Computed values

Within r²SCAN+rVV10, La-doped polar orthorhombic ZrO2 (Pca2₁) with La on 6.25% of cation sites and charge-compensating vacancies on 1.56% of O sites (Zr30La2O63 SQS supercell, one configuration, matched to the polar phase's (001) plane at +3% biaxial strain, own lowest-energy orientation) is found to have an effective coordination number of La of 6.5, a mean bond length of La of 2.414 Å, an effective coordination number of Zr of 6.3, a mean bond length of Zr of 2.148 Å, an effective coordination number of O of 3.2 and a mean bond length of O of 2.154 Å.